Simulation summary

When one Pt atom on a freestanding ML h-BN membrane with a tetra-vacancy (N site and its three nearest-neighbour sites empty) (at the relaxed adatom position) is calculated with r2SCAN+rVV10, the Pt Bader charge is 0.88 e, the Hirshfeld moment on Pt is 0.01 μB, the total spin moment of the cell is 0 μB and the nearest-neighbour Pt–N distance is 1.90 Å. We ran DFT (r2SCAN) on Pt diffusing interstitially in tetragonal TiAlN$_{2}$ (I4$_{1}$/amd) (alloy with ordered site occupancies) and found that its Bader charge on Pt in the most stable configuration is -0.71 e, its magnetic moment of the platinum atom in the minimum-energy configuration is 0.0 μB, its relaxation volume in the lowest-energy state is 29.0 Å^3, its shortest Pt-N distance in the lowest-energy state is 1.95 Å, its shortest Pt-Al distance in the lowest-energy state is 2.19 Å and its shortest Pt-Ti distance in the lowest-energy state is 2.42 Å. We ran r2SCAN on r2SCAN+rVV10 geometries on a surface Pt atom (bonded to 9 Pt, and to C of the adsorbate; 0.2 Å above the adsorbate-free surface's top heavy atom; one of 3 alike) beside the adsorbed product of the step Ru(dmbd)(CO)3 → C9H9O3Ru* + H* (Ru(dmbd)(CO)3 dissociates at a C-H bond of one of the diene's methyls; dmbd = 2,3-dimethylbutadiene) on bare Pt(111) (coverage 0.94 per nm²) (remark: the program warned about the relaxation's electronic state; the product may have lower forms) and found that its Pt Bader charge (ground state) is 0.03 e, its Bader charge of Pt with the core hole (hole charge included) is 0.08 e and its difference between the highest and lowest initial-state Pt 4f7/2 shifts of like atoms is 0.27 eV. When a Pt atom (in C8H13Pt; bonded to 4 C, and to 4 W of the surface) of reacted Pt(MeCp)Me3 (split into C8H13Pt (on W) and CH3 (on W)) on uncovered (110) face of tungsten (areal coverage of 0.88 per square nanometer) is calculated with r2SCAN on r2SCAN+rVV10 geometries (remark: other products may be lower), the Pt Bader charge (ground state) is -0.32 e, the Bader charge of Pt with the core hole (hole charge included) is -0.27 e and the Bader electron gain ΔN of the adsorbate in response to core ionization (overestimates the transferred charge) is 0.90. We ran DFT (r2SCAN) on (111) cleavage through a layer of substitutional Pt on Cu sites in cubic Cu (Fm$\bar{3}$m) (platinum sheet concentration 4.52/nm², equivalent to 1 in every 4 primitive planar cells, neutral supercell, split at an interlayer distance of 2.06 Å and then relaxed, Pt on the exposed face) and found that its net Bader charge of platinum is -0.70 e, its shortest Pt-Cu interatomic distance is 2.527 Å and its vertical position of Pt with respect to the outermost host atom (positive outward) is -0.02 Å. When a Pt atom (bonded to 9 Pt at 2.72 to 2.85 Å; in the electrode's outer plane) in a stack of a-HfO$_{2}$ with Pt(111) top and bottom electrodes is calculated with DFT (r2SCAN) (remark: one small model of the interface; the stack has a lower, rebuilt form), the Pt Bader charge (ground state) is -0.04 e.